The reaction N-H* + Hf(MeCp)2Me(OMe) → N-Hf(MeCp)2(OMe)* + CH4 (first ligand exchange) on β-Si$_{3}$N$_{4}$(0001) surface with 6.0 NH$_{2}$/nm² and 6.0 NH/nm² (cell cross-section 1.50 nm² parallel to the surface) was studied in transition-state theory on ωB97M-V//r²SCAN+rVV10 (remark: r2SCAN+rVV10 missed its lab check on barriers), where its log10 of the rate constant of crossing the barrier in s⁻¹ (from the adsorbed state, 100 °C) equals -10.4, its log10 of the rate constant of crossing the barrier in s⁻¹ (from the adsorbed state, 200 °C) equals -5.6, its log10 of the rate constant of crossing the barrier in s⁻¹ (from the adsorbed state, 300 °C) equals -2.4 and its log10 of the rate constant of crossing the barrier in s⁻¹ (from the adsorbed state, 400 °C) equals -0.2. Within DFT (PBEsol), polar orthorhombic (Pca21) Hf$_{0.5}$Zr$_{0.5}$O$_{2}$ with Y on 12.5% of the cation sites and compensating vacancies on 3.12% of the O sites ((001) film with ε$_{xx}$ = ε$_{yy}$ = -2% in the film plane, one quasirandom Hf$_{14}$Zr$_{14}$Y$_{4}$O$_{62}$ supercell, monodomain, index 1 for the long axis, index 3 for the polarization direction relative to fluorite) (remark: not checked against measurements) is found to have an elastic constant C44 of 69 GPa, an elastic constant C55 of 68 GPa and an elastic constant C66 of 102 GPa.